{"formula": "B4 In4 La1 N4 Sr2", "sg": "P-6m2, no. 187", "xc": "r²SCAN", "ρ [g/cm3]": 4.84, "cohesive energy per atom [eV atom⁻¹]": 5.00, "N(E_F) [per eV per atom]": 0.325}
{"formula": "La3SnC (lanthanum tin carbide)", "sg": "Pm-3m, no. 221", "xc": "r²SCAN", "ρ [g/cm3]": 6.39, "cohesive energy per atom [eV atom⁻¹]": 5.15, "N(E_F) [per eV per atom]": 0.484}
{"formula": "Nb2Mn2FeSi (niobium manganese iron silicide)", "sg": "C2/m, no. 12", "xc": "r²SCAN", "ρ [g/cm3]": 7.74, "E_compound − E_competing phases [meV per atom]": 5, "cohesive energy per atom [eV atom⁻¹]": 5.12, "N(E_F) [per eV per atom]": 0.60}
{"formula": "ordered Li2Cd0.5Zn0.5In2Se2S3", "sg": "Pmc2_1, no. 26", "xc": "r²SCAN+rVV10", "ρ [g/cm3]": 4.11, "E_compound − E_competing phases [meV per atom]": 23, "cohesive energy per atom [eV atom⁻¹]": 3.48}
{"formula": "C1 Sc2 Se1", "sg": "Fd-3m, no. 227", "xc": "r²SCAN", "ρ [g/cm3]": 4.60, "E_compound − E_competing phases [meV per atom]": 41, "cohesive energy per atom [eV atom⁻¹]": 5.90, "N(E_F) [per eV per atom]": 0.05}
{"formula": "intermetallic Fe2Cu", "sg": "C2/m, no. 12", "xc": "r²SCAN", "ρ [g/cm3]": 8.29, "E_compound − E_competing phases [meV per atom]": 29, "cohesive energy per atom [eV atom⁻¹]": 4.38, "N(E_F) [per eV per atom]": 0.56}
{"formula": "Mo3B2", "sg": "P4/mbm", "experiment": "density 9.08 g/cm³ (X-ray density from lattice constants)", "xc": "r²SCAN", "ρ [g/cm3]": 9.04, "E_compound − E_competing phases [meV per atom]": 19, "cohesive energy per atom [eV atom⁻¹]": 6.24, "N(E_F) [per eV per atom]": 0.47}
{"formula": "W2Sb (tungsten antimonide)", "sg": "I4/mmm, no. 139", "xc": "r²SCAN", "ρ [g/cm3]": 12.36, "cohesive energy per atom [eV atom⁻¹]": 5.95, "N(E_F) [per eV per atom]": 0.231}
{"formula": "Hg3CrO6 (mercury chromium oxide)", "sg": "R3m, no. 160", "xc": "r²SCAN+rVV10", "ρ [g/cm3]": 8.23, "cohesive energy per atom [eV atom⁻¹]": 3.28}
{"formula": "NaCa3Zr4N8 (sodium calcium zirconium nitride)", "sg": "R-3m, no. 166", "xc": "r²SCAN", "ρ [g/cm3]": 4.86, "E_compound − E_competing phases [meV per atom]": 71, "cohesive energy per atom [eV atom⁻¹]": 5.84, "N(E_F) [per eV per atom]": 0.26}
{"formula": "LiB6C", "sg": "Immm", "xc": "r²SCAN", "ρ [g/cm3]": 2.50, "E_compound − E_competing phases [meV per atom]": 31, "cohesive energy per atom [eV atom⁻¹]": 6.04}
{"formula": "LaAs2 (lanthanum arsenide)", "sg": "P2_1/c, no. 14", "experiment": "LaAs2 (high-temperature LaAs2 type (above 750 C), C2/c): density 6.389 g/cm³ (B2/b setting, gamma = 135.16 deg, X-ray diffraction)", "xc": "r²SCAN+rVV10", "ρ [g/cm3]": 6.36, "E_compound − E_competing phases [meV per atom]": -30, "cohesive energy per atom [eV atom⁻¹]": 4.70}
{"formula": "Al1 Na1 S1 Se2 Si1 Te1", "sg": "P1, no. 1", "xc": "r²SCAN+rVV10", "ρ [g/cm3]": 3.39, "E_compound − E_competing phases [meV per atom]": 29, "cohesive energy per atom [eV atom⁻¹]": 3.81}
{"formula": "Bi1 Na1 S1 Te1", "sg": "P2_1/m, no. 11", "xc": "r²SCAN+rVV10", "ρ [g/cm3]": 5.92, "E_compound − E_competing phases [meV per atom]": 24, "cohesive energy per atom [eV atom⁻¹]": 3.06}
{"formula": "Li3DyAs2 (lithium dysprosium arsenide)", "sg": "P-3m1, no. 164", "xc": "r²SCAN", "ρ [g/cm3]": 5.31, "E_compound − E_competing phases [meV per atom]": -4}
{"formula": "NaSr4SiS4", "sg": "Ccce", "xc": "r²SCAN", "ρ [g/cm3]": 3.28, "E_compound − E_competing phases [meV per atom]": 25, "cohesive energy per atom [eV atom⁻¹]": 4.43}
{"formula": "Ga3Te2Se", "sg": "Cmcm", "xc": "r²SCAN+rVV10", "ρ [g/cm3]": 5.30, "E_compound − E_competing phases [meV per atom]": 9}
{"formula": "Bi2WO6 (bismuth tungsten oxide)", "sg": "P2/c, no. 13", "experiment": "Bi2WO6 (Pca21): density 9.5 g/cm³", "xc": "r²SCAN", "ρ [g/cm3]": 9.14, "E_compound − E_competing phases [meV per atom]": 59, "cohesive energy per atom [eV atom⁻¹]": 5.07}
{"formula": "Cu4Te (copper telluride)", "sg": "P-3, no. 147", "xc": "r²SCAN", "ρ [g/cm3]": 7.46, "cohesive energy per atom [eV atom⁻¹]": 3.55, "N(E_F) [per eV per atom]": 0.234}
{"formula": "Ag4 Au1 O32 Ru3 S8", "sg": "P-1, no. 2", "xc": "r²SCAN", "ρ [g/cm3]": 4.50, "cohesive energy per atom [eV atom⁻¹]": 4.19, "N(E_F) [per eV per atom]": 0.111}
{"formula": "MoO3 (molybdenum oxide)", "sg": "P2_12_12_1, no. 19", "experiment": "MoO3 (Pnma): density 4.696 g/cm³ (299 K); MoO3 (orthorhombic, Pnma): cohesive energy 2136 kJ/mol (atomization energy at 0 K)", "xc": "r²SCAN", "ρ [g/cm3]": 3.50, "E_compound − E_competing phases [meV per atom]": 19, "cohesive energy per atom [eV atom⁻¹]": 5.59}
{"formula": "Ge1 S36 Sc5 Ta18", "sg": "P312, no. 149", "xc": "r²SCAN+rVV10", "ρ [g/cm3]": 6.98, "E_compound − E_competing phases [meV per atom]": 7, "cohesive energy per atom [eV atom⁻¹]": 6.25, "N(E_F) [per eV per atom]": 0.08}
{"formula": "intermetallic Nb5Ni6Sn6", "sg": "Cm, no. 8", "xc": "r²SCAN", "ρ [g/cm3]": 8.11, "E_compound − E_competing phases [meV per atom]": 6, "cohesive energy per atom [eV atom⁻¹]": 4.97, "N(E_F) [per eV per atom]": 0.35}
{"formula": "Al1 B2 O6 Sc1", "sg": "P2/c, no. 13", "xc": "r²SCAN", "ρ [g/cm3]": 3.51, "E_compound − E_competing phases [meV per atom]": 34, "cohesive energy per atom [eV atom⁻¹]": 6.79}